PBEsol+DMFT run on tetragonal VWFe2 (P4/mmm, no. 123), (110) surface plane, 3.9 Å thick finished: highest long-lived on-site d-electron moment in the paramagnetic (PM) phase = 0.463 μ_B, largest instantaneous d-shell moment m_inst = 1.891 μ_B, QP mass enhancement = 1.515
PBEsol+DMFT run on BaYMnS4 (P21/m), neutral Mn-on-Y antisite, 28-atom cell finished: highest long-lived on-site d-electron moment in the paramagnetic (PM) phase = 4.368 μ_B, largest instantaneous d-shell moment m_inst = 4.431 μ_B
PBEsol+DMFT run on orthorhombic FeNiB (Pnma, no. 62), O(B) defect, sublattice concentration 1/8 finished: highest long-lived on-site d-electron moment in the paramagnetic (PM) phase = 1.950 μ_B, largest instantaneous d-shell moment m_inst = 2.410 μ_B
PBEsol+DMFT run on hexagonal Ta2MoN3 (P-62m, no. 189), neutral Vac(N) defect, supercell size: 36 atoms finished: highest long-lived on-site d-electron moment in the paramagnetic (PM) phase = 0.288 μ_B, largest instantaneous d-shell moment m_inst = 1.827 μ_B
PBEsol+DMFT run on monoclinic Y2Co2Sn (P2/m, no. 10) finished: highest long-lived on-site d-electron moment in the paramagnetic (PM) phase = 0.450 μ_B, largest instantaneous d-shell moment m_inst = 1.484 μ_B, QP mass enhancement = 1.608
PBEsol+DMFT run on trigonal chromium selenide bromide (P3m1, no. 156), neutral Vac(Se) defect, supercell size: 27 atoms finished: highest long-lived on-site d-electron moment in the paramagnetic (PM) phase = 3.857 μ_B, largest instantaneous d-shell moment m_inst = 3.986 μ_B
PBEsol+DMFT run on monoclinic Ta2PdS6 (C2/m, no. 12), substitutional vanadium on the tantalum site, x_V = 25% finished: highest long-lived on-site d-electron moment in the paramagnetic (PM) phase = 0.160 μ_B, largest instantaneous d-shell moment m_inst = 1.746 μ_B
PBEsol+DMFT run on tetragonal Tl2MnSiSe4 (I-42m, no. 121), (100) surface plane, 7.9 Å thick (remark: not the ground state) finished: highest long-lived on-site d-electron moment in the paramagnetic (PM) phase = 4.813 μ_B, largest instantaneous d-shell moment m_inst = 4.832 μ_B
PBEsol+DMFT run on roquesite (copper indium sulfide), Ti(Cu) defect, x_Ti = 25% finished: highest long-lived on-site d-electron moment in the paramagnetic (PM) phase = 1.797 μ_B, largest instantaneous d-shell moment m_inst = 2.077 μ_B
PBEsol+DMFT run on monoclinic VTeSe4 (C2/m, no. 12), Sb(Te) defect, sublattice concentration 1/6 finished: highest long-lived on-site d-electron moment in the paramagnetic (PM) phase = 1.489 μ_B, largest instantaneous d-shell moment m_inst = 2.207 μ_B
PBEsol+DMFT run on paramontroseite vanadium dioxide (Pnma, no. 62) finished: highest long-lived on-site d-electron moment in the paramagnetic (PM) phase = 0.706 μ_B, largest instantaneous d-shell moment m_inst = 1.587 μ_B
PBEsol+DMFT run on Cu3P2O8 (R3), Sn substituting for P (site 1 of 2), 1 in 4 (remark: not the ground state) finished: highest long-lived on-site d-electron moment in the paramagnetic (PM) phase = 0.879 μ_B, largest instantaneous d-shell moment m_inst = 0.954 μ_B
PBEsol+DMFT run on ZnSnSb2 (I-42d), Mn substituting for Sn, 10% Mn finished: highest long-lived on-site d-electron moment in the paramagnetic (PM) phase = 4.613 μ_B, largest instantaneous d-shell moment m_inst = 4.663 μ_B
PBEsol+DMFT run on cubic Co3BSn (Pm-3m, no. 221), neutral Vac(Sn) defect, supercell size: 35 atoms finished: highest long-lived on-site d-electron moment in the paramagnetic (PM) phase = 0.354 μ_B, largest instantaneous d-shell moment m_inst = 1.433 μ_B
PBEsol+DMFT run on cubic V6MnIn (Pm-3, no. 200), neutral In(Mn) defect, supercell size: 32 atoms finished: highest long-lived on-site d-electron moment in the paramagnetic (PM) phase = 0.261 μ_B, largest instantaneous d-shell moment m_inst = 2.047 μ_B
PBEsol+DMFT run on Cr2CO (Cmcm) finished: highest long-lived on-site d-electron moment in the paramagnetic (PM) phase = 1.051 μ_B, largest instantaneous d-shell moment m_inst = 2.165 μ_B, QP mass enhancement = 2.272
PBEsol+DMFT run on tetragonal TiNi4P2 (P42/mnm, no. 136), (001) surface plane, 3.5 Å thick finished: highest long-lived on-site d-electron moment in the paramagnetic (PM) phase = 0.151 μ_B, largest instantaneous d-shell moment m_inst = 1.592 μ_B, QP mass enhancement = 1.571
PBEsol+DMFT run on CsCl-type cobalt monosilicide, W(Co) defect, sublattice concentration 1/16 finished: highest long-lived on-site d-electron moment in the paramagnetic (PM) phase = 0.400 μ_B, largest instantaneous d-shell moment m_inst = 1.339 μ_B
PBEsol+DMFT run on MgNi2P2 (I4/mmm) finished: highest long-lived on-site d-electron moment in the paramagnetic (PM) phase = 0.037 μ_B, largest instantaneous d-shell moment m_inst = 0.954 μ_B, QP mass enhancement = 1.173
PBEsol+DMFT run on orthorhombic CaScNi2Al4 (Amm2, no. 38) finished: highest long-lived on-site d-electron moment in the paramagnetic (PM) phase = 0.032 μ_B, largest instantaneous d-shell moment m_inst = 0.967 μ_B, QP mass enhancement = 1.039
PBEsol+DMFT run on MnCo4In3 (C2/m) finished: highest long-lived on-site d-electron moment in the paramagnetic (PM) phase = 3.674 μ_B, largest instantaneous d-shell moment m_inst = 3.808 μ_B
PBEsol+DMFT run on MgNb3O8 (Cm), Cl substituting for O (site 2 of 8), 12.5% Cl finished: highest long-lived on-site d-electron moment in the paramagnetic (PM) phase = 0.347 μ_B, largest instantaneous d-shell moment m_inst = 1.472 μ_B
PBEsol+DMFT run on monoclinic K2NbBr2I4 (C2/m, no. 12) finished: highest long-lived on-site d-electron moment in the paramagnetic (PM) phase = 0.988 μ_B, largest instantaneous d-shell moment m_inst = 1.730 μ_B
PBEsol+DMFT run on gamma-titanium aluminide, Fe(Al) defect, x_Fe = 6.25% finished: highest long-lived on-site d-electron moment in the paramagnetic (PM) phase = 0.535 μ_B, largest instantaneous d-shell moment m_inst = 1.899 μ_B